Computed values

BeH(BH4) (C2221, no. 20) / DFT-r2SCAN / first-step weight loss due to H2 release 8.78 %
NaFeAlH6 (F-43m) / DFT-r2SCAN / first-step weight loss due to H2 release 3.60 %
K2LiAlH6 (Fm-3m) / DFT-r2SCAN / first-step weight loss due to H2 release 3.13 %
Y3SiH4 (P4/mmm, no. 123) / DFT-r2SCAN / first-step weight loss due to H2 release 0.45 %